Calculated properties

Formula; System; Method; Remark; Isotropic ¹H HFCC a_iso [MHz]; Electron–nuclear dipolar coupling A_dip of ¹H (A∥ = A_iso + 2A_dip) [MHz]; Spin density integrated over the atom's Voronoi cell [electrons]
ZB gallium monoarsenide; S replacing As neighboring H in an interstitial position, charge +1, spin 1/2, about C3v symmetry, nucleus: H with 1 S at 1.60 Å and 1 Ga at 1.76 Å, part of the defect, 1.6 Å from the atom with the most spin; r2SCAN on HSE06 geometries; this charge is never the stable one; 200; 17.6; 0.235
hafnon (hafnium(IV) silicate); antisite Si on the Hf sublattice neighboring H in an interstitial position, charge +2, spin 1/2, about C1 symmetry, nucleus: H with 1 O at 0.98 Å, part of the defect, 2.79 Å from the atom with the most spin; r2SCAN on HSE06 geometries; -; 0.05; 2.39; -0.001